Computed values

With HISS, we obtain for an O vacancy with added 2 H near the interface of Al2O3 on 4H-SiC(0001) (0.8 Å into the amorphous Al2O3 from interface 1, the Si face, (0001), of 4H-SiC against Al2O3) (remark: one site in one model; the same calculation in HSE06 missed its lab check) a thermodynamic charge-state transition energy (+2/0) measured from the valence band top of 4H-SiC of 2.17 eV. With r2SCAN+rVV10, we obtain for Si-doped monoclinic Hf0.75Zr0.25O2 (P21/c) with 3.12% of cation sites substituted (stress-free, Hf23Zr8SiO64 SQS supercell, one configuration) (remark: not checked against measurements) a ⟨ε∞⟩ of 4.61. With PBEsol, we obtain for the band of the Ru-C stretch of CH bonded to two C and Ru (mixed with the skeletal bend at CH bonded to two C and Ru; one mode per cell) at the reacting site after the step RuCp2 → Ru(C5H5)* + C5H5* on Ir(111), with a quarter layer of O in fcc hollows (2×2) (1.0 nm² supercell) (remark: such values missed their lab check in r2SCAN+rVV10; the product may have lower forms) a ν̃_harm of 392 cm⁻¹. Calculations on interstitial H in the Mo(100) subsurface (energetically most favourable site 2.15–4.3 Å into the slab, at 1.3 H atoms per square nanometre) with rev-vdW-DF2 yield an absorption energy per H atom with respect to H2 gas (negative when exothermic) of 0.47 eV. Calculations on a C atom (in C5H5MgO3; bonded to H and 2 C; C-C 1.34 to 1.49 Å) of the adsorbed product of the step O-Mg(C5H5)* + O3 → O-Mg(C5H5O3)* (earlier: MgCp2 binds at O-H and loses Cp as CpH) on silanol-terminated SiO2 (α-cristobalite, (101) face) with 4.9 single ≡Si–OH sites per nm² (coverage 0.61 × 10¹⁴ cm⁻²) with PBEsol ΔSCF on r2SCAN+rVV10 geometries (remark: not checked against measurements; the product may have lower forms) yield a C 1s CLS (zero at C attached to H, 2 C and Mg in gas-phase Mg(Cp)2) of -1.37 eV. Calculations on AlAs (F-43m) with Se on 6.25% of the As sites (1.4×10²¹ cm⁻³) (periodic array of neutral dopants, at the undoped r2SCAN lattice) with r2SCAN (remark: not checked against measurements) yield a mean Δa/a0 (free cell) of -0.072 %, a doping-induced linear strain coefficient β (ε = βN) of -0.53 Å^3 and a theoretical lattice-strain contribution to the doping-induced band gap change of -0.003 eV. With r2SCAN+rVV10, we obtain for a surface O atom (bonded to 3 Hf, and to Si of the adsorbate; 0.5 Å below the adsorbate-free surface's top heavy atom) beside intact adsorbed Si(OEt)4 on HfO2(-111) (monoclinic, clean surface) (coverage 0.76 × 10¹⁴ cm⁻²) a distance from O to its nearest bonded Hf neighbour of 2.26 Å, a longest O–Hf bond length of 2.31 Å and a d(O–Si_ads) of 1.74 Å. With r2SCAN+rVV10 on rescaled rev-vdW-DF2 geometries, we obtain for Sn-doped Ti(0001) (one substitutional Sn in the topmost layer) (remark: the same calculation in rev-vdW-DF2 missed its lab check on pure metals; magnetic, but relaxed without spin; reference state: magnetic, but relaxed without spin) an impurity segregation energy, E(this site) − E(same site type 4.5 Å deep) of -1.35 eV.